Cl on O's site in amorphous In-Ga-Zn oxide (In:Ga:Zn = 2:1:2), at an O site originally bonded to Ga at 1.82 Å, In at 2.17 Å, In at 2.27 Å, In at 2.31 Å by hybrid DFT (HSE06) (remark: a learned potential made the glass; not checked against measurements; one site in one model) -> Fermi level, counted upwards from the conduction band minimum, at which the ion takes two electrons and parts into a neutral O vacancy and a distant ion (charge +1) 0.62 eV